Cu2GaSSe2 (Cc, No. 9) | r2SCAN meta-GGA | band center ε_4p − E_F of occupied Se states: -3.36 eV | S 3p orbital occupancy per atom: 4.8 | band center ε_3p − E_F of occupied S states: -3.83 eV
AgCa2In5 (I4/mmm, No. 139) | r2SCAN meta-GGA | C_abs/V of a small sphere in water (400–700 nm): 12 μm²/μm³ | C_abs/V of a small sphere in water (700–1350 nm): 2.2 μm²/μm³
AcClO4Se (C2/m, No. 12) | r2SCAN meta-GGA | closest Se–O contact distance: 1.62 Å | closest Ac–O contact distance: 2.51 Å | closest Ac–Cl contact distance: 2.91 Å
Ir2La4Ru (C2/m, No. 12) | r2SCAN meta-GGA | theoretical band-gap energy: 0.00 eV
Fe6IrPt (P4/mmm, No. 123) | r2SCAN meta-GGA | N_3d(E_F) of Fe in states/(eV·Fe atom): 0.48 | N_5d(E_F) of Ir in states/(eV·Ir atom): 0.25 | N_5d(E_F) of Pt in states/(eV·Pt atom): 0.38
Au3CuSc2 (P4mm, No. 99) | r2SCAN meta-GGA | maximum ρλ over the transport axes: 26.5 ×10⁻¹⁶ Ω m²
BaO8Si3Zn (P-1, No. 2) | r2SCAN meta-GGA | O 2p orbital occupancy per atom: 5.2 | O 2p-band center vs. VBM (occupied states): -2.83 eV
InY2Zn5 (Cmcm, No. 63) | r2SCAN meta-GGA | unscreened Drude plasma energy: 3.23 eV | smallest principal value of unscreened ħω_p: 2.42 eV | ħω of the lowest plasmon: 12.87 eV | quasi-static Q_LSPR (−ε_1/ε_2) at 633 nm: 0.38 | solar absorptance of an opaque sample: 40 % | light transmittance τ_v of a 10 nm layer: 30 %
La4ZnAl2 (R-3m) | r2SCAN meta-GGA | ħω_p: 2.53 eV | √⟨v_F²⟩: 2.81 ×10⁵ m/s | bulk resistivity × electron mean free path: 22.9 ×10⁻¹⁶ Ω m² | lowest Drude plasma frequency: 2.42 eV | ħω_p (max): 2.59 eV | ρλ product along the best axis: 21.8 ×10⁻¹⁶ Ω m²
BaIn4IrPd2 (R-3m, No. 166) | r2SCAN meta-GGA | In 5s orbital occupancy per atom: 1.2 | band center ε_5s − E_F of occupied In states: -5.73 eV | In 5p orbital occupancy per atom: 2.2 | band center ε_5p − E_F of occupied In states: -3.03 eV
NpO6Rb5 (C2/m, No. 12) | r2SCAN meta-GGA | electron density-of-states effective mass: 37 m₀ | N_c at room temperature: 5.8e+21 per cm³ | CB1–CB2 separation: 0.90 eV | hole mass: 4.4 m₀ | valence band DOS mass: 8.7 m₀ | 300 K effective density of valence-band states N_V: 6.4e+20 per cm³
Au2In2Mg (Pmmn, No. 59) | r2SCAN meta-GGA | heat of formation: -0.41 eV per atom